First-principles data

PBEsol run on Mg3ZnO4 in Pmm2, +1.5% biaxial strain in the (010) plane, other dimensions held finished: lowest optical phonon at the zone centre (negative if imaginary) = 96.99 cm⁻¹, mean electronic relative permittivity = 3.433, long-wavelength refractive index (mean over directions) = 1.853
PET-OMat-S (machine-learned potential) run on NiAuIn in P6_3/mmc, No. 194 finished: lowest optical phonon at the zone centre (negative if imaginary) = -40.29 cm⁻¹
Stillinger-Weber (force field) run on Hg6S5Se in P3m1, No. 156 finished: lowest optical phonon at the zone centre (negative if imaginary) = 25.40 cm⁻¹
PBEsol run on ordered Sn0.5Si0.5O2 in Cmmm, No. 65, +2% biaxial strain in the (001) plane, other dimensions held finished: lowest optical phonon at the zone centre (negative if imaginary) = 155.0 cm⁻¹, mean electronic relative permittivity = 4.243, long-wavelength refractive index (mean over directions) = 2.060
PET-OMat-S (machine-learned potential) run on PbSiGe2 in P3m1, No. 156, on the lattice of SnSiGe2 finished: lowest optical phonon at the zone centre (negative if imaginary) = 26.38 cm⁻¹
SevenNet-l3i5 (machine-learned potential) run on ScGaO3 in R32, No. 155, on the lattice of InGaO3 finished: lowest optical phonon at the zone centre (negative if imaginary) = 126.1 cm⁻¹
PET-OMat-S (machine-learned potential) run on CoPtNi6 in P4/mmm finished: lowest optical phonon at the zone centre (negative if imaginary) = 114.9 cm⁻¹
MACE-MPA-0 (machine-learned potential) run on BaIn2SnO6 in P4/mmm finished: lowest optical phonon at the zone centre (negative if imaginary) = -195.7 cm⁻¹
MACE-MPA-0 (machine-learned potential) run on W4Cr3 in C2/m, No. 12 finished: lowest optical phonon at the zone centre (negative if imaginary) = 128.0 cm⁻¹
PET-OMAD-S (machine-learned potential) run on ordered AlAs0.5Sb0.5 in P3m1, No. 156, +2% biaxial strain in the (0001) plane finished: lowest optical phonon at the zone centre (negative if imaginary) = 60.11 cm⁻¹
TPSS run on SiSn in P63mc finished: lowest optical phonon at the zone centre (negative if imaginary) = 44.31 cm⁻¹
PBE run on Ge5Si in P3m1, No. 156, at 1.5 GPa finished: lowest optical phonon at the zone centre (negative if imaginary) = 55.52 cm⁻¹
PBE+D3(BJ) run on CdSnS2 in R3m, No. 160, +0.75% uniaxial strain along [1-100] finished: lowest optical phonon at the zone centre (negative if imaginary) = 35.45 cm⁻¹
r2SCAN run on ordered Si2.25Ge0.75N4 in P1, No. 1 finished: lowest optical phonon at the zone centre (negative if imaginary) = 159.3 cm⁻¹, mean electronic relative permittivity = 4.195, long-wavelength refractive index (mean over directions) = 2.048
MACE-MPA-0+D3(BJ) (machine-learned potential) run on Ge3Zn5O8 in Pm, No. 6 finished: lowest optical phonon at the zone centre (negative if imaginary) = 30.18 cm⁻¹
LDA run on ScInN2 in P4/mmm finished: lowest optical phonon at the zone centre (negative if imaginary) = 156.6 cm⁻¹
PET-MAD-S 1.6 (machine-learned potential) run on NbSi3C4 in P3m1 finished: lowest optical phonon at the zone centre (negative if imaginary) = 115.3 cm⁻¹
PBE run on ScCu2GaO4 in P-3m1, No. 164, +1.5% biaxial strain in the (0001) plane finished: lowest optical phonon at the zone centre (negative if imaginary) = 51.47 cm⁻¹
r2SCAN run on Mg5Zn2O7 in C2/m, No. 12, +4.5% uniaxial strain along [010], other dimensions held finished: lowest optical phonon at the zone centre (negative if imaginary) = 140.6 cm⁻¹, mean electronic relative permittivity = 3.482, long-wavelength refractive index (mean over directions) = 1.866
EAM (force field) run on PtNiCu in P3m1, No. 156 finished: lowest optical phonon at the zone centre (negative if imaginary) = 75.30 cm⁻¹
PBEsol run on K2AuAs in Cmcm, +2% biaxial strain in the (001) plane finished: lowest optical phonon at the zone centre (negative if imaginary) = 42.78 cm⁻¹
PET-OMAD-S (machine-learned potential) run on ZrNbSi2 in Pmmm, No. 47 finished: lowest optical phonon at the zone centre (negative if imaginary) = -86.73 cm⁻¹
r2SCAN run on R8 Si in R-3 finished: lowest optical phonon at the zone centre (negative if imaginary) = 152.0 cm⁻¹
PBE run on Mg2CdPAs in P3m1, No. 156 finished: lowest optical phonon at the zone centre (negative if imaginary) = 105.9 cm⁻¹
PBEsol run on ferroelectric orthorhombic hafnium oxide, +3% biaxial strain in the (001) plane, other dimensions held finished: lowest optical phonon at the zone centre (negative if imaginary) = 95.90 cm⁻¹, mean electronic relative permittivity = 5.043, long-wavelength refractive index (mean over directions) = 2.246 [experiment: unstrained HfO2 (phase not stated): electronic permittivity = 4 (from refractive index squared), refractive index = 1.95 (infrared)]
PBE run on BaSc4Si3 in P4/mmm, No. 123 finished: lowest optical phonon at the zone centre (negative if imaginary) = 92.08 cm⁻¹
PBEsol run on HfSiC2 in P6_3mc, No. 186 finished: lowest optical phonon at the zone centre (negative if imaginary) = 17.63 cm⁻¹
PET-OMAD-S+D3(BJ) (machine-learned potential) run on InAlO3 in P6_3/mmc, No. 194, at 3 GPa finished: lowest optical phonon at the zone centre (negative if imaginary) = 93.49 cm⁻¹
revPBE run on AlN (aluminum nitride) finished: lowest optical phonon at the zone centre (negative if imaginary) = 235.1 cm⁻¹
non-SCC DFTB+LJ (tight binding) run on MoS2 (molybdenum disulfide), 2D form, +1.5% uniaxial strain along a shortest lattice vector finished: lowest optical phonon at the zone centre (negative if imaginary) = 478.6 cm⁻¹
PBEsol run on ordered In0.25Sc0.5Al0.25N in P-4m2, No. 115 finished: lowest optical phonon at the zone centre (negative if imaginary) = 101.7 cm⁻¹, mean electronic relative permittivity = 6.495, long-wavelength refractive index (mean over directions) = 2.549
r2SCAN run on Ge2CO6 in C2, No. 5 finished: lowest optical phonon at the zone centre (negative if imaginary) = 135.7 cm⁻¹